First-principles data

compound	symmetry	case	method	remark	result
missing O atom with H added, near the boundary of amorphous HfO₂ on amorphous InGaZnO₄	-	1.0 Å into the amorphous InGaZnO4 from interface 1	HSE06	one site in one model; one charge is only metastable; the passivant doesn't stay bonded at the defect; includes a wider rearrangement of the stack; its depth differs with its charge; this method missed its lab check	transition level above valence band of amorphous InGaZnO4 (+1/0) 4.53 eV; transition level above valence band of amorphous InGaZnO4 (+1/-1) 3.76 eV
α-cristobalite SiO₂(101) surface with a coverage of 4.9 F/nm²	-	etch step (*O)SiF3 + H2O(g) → *OH + SiF3(OH)(g) (H2O breaking the last Si-O back bond; once the site has reacted with 2 HF), 1.63 nm² cell	r2SCAN+rVV10	charges from the smooth valence density	Bader charge of the reacting Si atom at the transition state 3.28 e; Bader charge of the reacting H atom at the transition state 0.66 e
gaseous CoF2Cl⁺	-	sextet, cation of: chlorodifluorocobalt	PBE0-D3(BJ)//ωB97X-D3(BJ)	the quartet is spin-contaminated, so the true gap may differ much; a ground state's spin is unsure	electronic energy of the quartet relative to the sextet 0.06 eV
rutile TiO2 with 1 Ge for Ti in 8 formula units	-	(001) film at -2% biaxial strain, space group C2/m	PBEsol	not checked against measurements	lowest zone-center optical phonon (24-atom cell, no LO-TO splitting) 61 cm-1; highest zone-center optical phonon (24-atom cell, no LO-TO splitting) 833 cm-1
the Σ3 (112)[1-10] symmetric tilt grain boundary in rock-salt HfN	-	-	r²SCAN	not checked against measurements	work of separation to the crystal's plain, relaxed faces 3.18 J/m²; work of cleaving the perfect crystal on the boundary's planes 4.91 J/m²
Mg and Si co-doped wurtzite AlN (16.7% and 16.7% of cation sites, respectively)	-	(0001) film at +1% biaxial strain, one quasi-random Al32Mg8Si8N48 cell, single domain	r2SCAN+rVV10	-	clamped-ion piezoelectric constant e33 -0.37 C/m²; internal-strain part of the piezoelectric constant e33 2.01 C/m²; clamped-ion elastic constant C33 447 GPa
ZnInGaO₄ (indium gallium zinc oxide)	R3m	beryllium substitutional on indium, ordered model, charge -1, Be relaxed off the site, no free-carrier scattering, 1e20 defects/cm³	PBEsol (partly with r2SCAN force constants) + T-matrix and Boltzmann transport	the same calculation in r2SCAN missed its lab check on dopants that give free carriers; the defect's scattering is probably a little low; the real, disordered material conducts heat much less well	mean phonon-defect scattering rate (0.5 THz) 0.036 ns⁻¹; mean phonon-defect scattering rate (1 THz) 0.55 ns⁻¹; mean phonon-defect scattering rate (1.5 THz) 2.8 ns⁻¹; mean phonon-defect scattering rate (2 THz) 7.8 ns⁻¹; mean phonon-defect scattering rate (3 THz) 51 ns⁻¹; mean phonon-defect scattering rate (4 THz) 95 ns⁻¹
In-Ga-Zn oxide (amorphous, 1:1:2 metal atomic ratio)	-	Zn atom (bonded to 3 O; to 4 O without the defect; 2.57 Å from the defect) at an O vacancy holding two H (charge 0; as two H on metals; the missing O was bonded to 1 In and 3 Zn; nearest metals Zn at 1.8 Å, In at 2.1 Å, Zn at 2.1 Å, Zn at 2.6 Å and Zn at 3.5 Å)	r²SCAN	such values missed their lab check; a learned potential made the glass	quadrupole coupling C_Q of ⁶⁷Zn 48.5 MHz; field-gradient asymmetry η 0.41
aqueous conversion of [TeCl2(OH)2(H2O)] (square pyramidal, singlet) to [TeCl2(OH)2] (seesaw, singlet)	-	balanced by liquid water	ωB97M-V/SMD//B3LYP-D4 with 12 explicit outer waters and a learned potential's vibrations	not checked against measurements; unsure by about 10 kJ/mol	standard Gibbs energy change at 25 °C 7.0 kJ/mol
In-Ga-Zn oxide (amorphous, 1:1:4 metal atomic ratio)	-	Zn atom (bonded to 3 O and 1 H; to 4 O without the defect; 1.77 Å from the defect) at an O vacancy holding one H (charge +1; as H on metal; the missing O was bonded to 4 Zn; nearest metals Zn at 2.0 Å, Zn at 2.0 Å, Zn at 2.0 Å, Zn at 3.0 Å and Zn at 3.4 Å)	LAK on r2SCAN geometries	such values missed their lab check; a learned potential made the glass	quadrupole coupling C_Q of ⁶⁷Zn -13.0 MHz
w-AlN:Lu with Lu at 16.7% of cation sites	-	(0001) film at 0% biaxial strain, one quasi-random Al40Lu8N48 cell, single domain	LDA	not checked against measurements	piezoelectric constant e33 2.01 C/m²; piezoelectric constant e31 -0.75 C/m²; piezoelectric constant e15 -0.35 C/m²; piezoelectric constant e31,f of a clamped film -1.68 C/m²
decomposition of adsorbed SiH₃Cl to adsorbed SiH₂Cl and adsorbed H on silicon-terminated C54 TiSi₂(111) with 10.3 preadsorbed chlorine atoms per square nanometer	-	1.36 nm² cell	RPBE//rev-vdW-DF2	not checked against measurements; the surface itself rearranges; the layer rearranges into a lower form than its reference; an adsorbed state may be short-lived; the layer has a lower arrangement that the search missed; may include a further rebuilding of the surface	reaction energy (each species adsorbed separately) 0.36 eV